DFT results

## trigonal Mo<sub>2</sub>W<sub>7</sub> (space group P-3m1)
DFT-r2SCAN results
electrical resistivity at 300 K: 6 μΩ-cm